First-principles data

crystal	system	theory	remark	result
Si$_{0.5}$Ge$_{0.5}$(100) whose mixed Si-Ge dimers bear OH on Si and H on Ge, on alternating sides of the row	reaction MoOCl4 → MoOCl3* + Cl* (opening one of the surface's Si-Ge bonds), lateral cell area: 1.22 nm²	r²SCAN+rVV10	not checked against measurements; one random arrangement of the alloy	reaction energy (from the separated reactants to the adsorbed products) -1.57 eV
bare TiN(100) surface	reaction [C2H6N]* + RuCpEt(CO)2 → [C2H6N]Ru(C5H5)Et(CO)* + CO (RuCpEt(CO)2 = dicarbonyl(cyclopentadienyl)(ethyl)ruthenium) at a full inhibitor layer of bis(dimethylamino)dimethylsilane (bound by SiMe2(NMe2)2 → SiC4H12N* + C2H6N*; 1.1 per nm²), less one molecule per cell,, lateral cell area: 1.78 nm²	rev-vdW-DF2//r²SCAN+rVV10	not checked against measurements	reaction energy (from the separated reactants to the adsorbed products) 1.31 eV; reaction energy (from the separated reactants to the separated products) 1.17 eV
a-HfO$_{2}$ (6.7 OH/nm²)	reaction C2H5* + H2O → C2H6O + H* at a full inhibitor layer of iodoethane (bound by EtI → C2H5* + I*; 1.7 per nm²), lateral cell area: 1.19 nm²	rev-vdW-DF2//r²SCAN+rVV10	r2SCAN+rVV10 missed its lab check on layers' densities and losses; one patch of a glass that a learned potential made; other bonds change too	reaction energy (from the separated reactants to the separated products) 0.18 eV; desorption energy of the gaseous product 0.89 eV
Ru(0001) (clean surface)	reaction [C6H6N]* + HfCp2Me2 → Me* + [C6H6N]Hf(C5H5)2Me* (HfCp2Me2 = bis(cyclopentadienyl)dimethylhafnium) at a full inhibitor layer of aniline (bound by aniline → C6H6N* + ½ H2; 1.9 per nm²), less one molecule per cell,, lateral cell area: 1.57 nm²	r²SCAN+rVV10	not checked against measurements	reaction energy (from the separated reactants to the adsorbed products) -1.83 eV
a-InGaZnO$_{4}$ (6.9 OH/nm²)	reaction Hf(NEtMe)4 → Hf(NEtMe)3* + NEtMe* (Hf(NEtMe)4 = tetrakis(ethylmethylamido)hafnium), lateral cell area: 2.33 nm²	HSE06-D3(BJ)//r²SCAN+rVV10	not checked against measurements; one patch of a glass that a learned potential made; the slab has a lower form	reaction energy (from the separated reactants to the adsorbed products) -1.76 eV
W(110) (clean surface)	reaction SiH3(NSi2H6) → SiH3(NSi2H6)* (between the inhibitors) at a full inhibitor layer of aniline (bound by aniline → C6H6N* + ½ H2; 2.7 per nm²), lateral cell area: 1.48 nm²	optB88-vdW//r²SCAN+rVV10	not checked against measurements; the inhibitors move aside, over an unknown barrier	reaction energy (from the separated reactants to the adsorbed products) -1.80 eV
a-SiO$_{2}$ (4.1 OH/nm²)	reaction O-H* + Co(iPr-amd)2 → O-Co(iPr-amd)* + HiPr-amd (Co(iPr-amd)2 = bis(N,N'-diisopropylacetamidinato)cobalt), lateral cell area: 1.45 nm²	HSE06-D3(BJ)//r²SCAN+rVV10	not checked against measurements; its electronic state is in doubt; one patch of a glass that a learned potential made; the slab has a lower form	reaction energy (from the separated reactants to the separated products) 0.00 eV
Cu(100), with half a layer of Cl in fourfold hollows (c(2×2))	reaction Ru(tmm)(CO)3 → Ru(tmm)(CO)2* + CO* (and then CO leaves to the gas; Ru(tmm)(CO)3 = tricarbonyl(trimethylenemethane)ruthenium), 1.01 nm² cell	rev-vdW-DF2//r²SCAN+rVV10	not checked against measurements	reaction energy (from the separated reactants to the adsorbed products, with the surface annealed) 0.84 eV; reaction energy (from the separated reactants to the separated products, with the surface annealed) 1.54 eV; desorption energy of the gaseous product 0.70 eV